r2SCAN+rVV10 predicts that a Bi4As2Se3(0001) slab in No. 164 has a semilocal electron affinity of 5.07 eV and a semilocal ionisation energy of 5.56 eV.

r2SCAN predicts that a neutral missing S atom in Bi3AsS3 in No. 11 (under sulfur-rich conditions) has a formation energy of 1.48 eV.